Computed values

compound	space group	theory	atomic volume [Å³/atom]
ordered PbS$_{0.5}$Se$_{0.5}$	P4/mmm	r2SCAN	28